Calculated properties

isolated Ga atom on a single WSe$_{2}$ layer / r2SCAN+rVV10 / closest Se separation at the diffusion saddle point (lowest-barrier hop) 2.78 angstrom / perpendicular height at the transition state for the most favourable hop, referenced to the clean surface's highest atom 2.26 angstrom / Bader charge at the saddle point of the lowest-barrier hop 0.44 e / magnitude of the adatom's Hirshfeld spin moment at the transition state of the lowest-barrier hop 0.31 μB